DFT results

TlMgF5 in C2/c was studied in HSE, where its calculated band gap equals 5.24 eV.
K3BiBr6 in P21/c was studied in HSE, where its calculated band gap equals 4.44 eV.
Within HSE, orthorhombic BiCdS$_2$Cl in Pnma, #62 is found to have a calculated band gap of 2.78 eV.
Within r²SCAN, ScNi3Cu2 in P6/mmm is found to have a calculated band gap of 0.00 eV.